According to PBEsol on rescaled r2SCAN geometries, an isolated [0001] nanowire with a diameter of 0.82 nm, made of vanadium disilicide (VSi2) (P6222, hexagonal) (wire stoichiometry V9Si18, 27-atom 1D unit cell, alternative spin state, summed moment 0.01 μB/cell, max. local moment 0.58 μB) has a relative energy per cell of 27 atoms (reference spin state: largest moment 1 μB, sum of moments 1.09 μB) of 0.094 eV.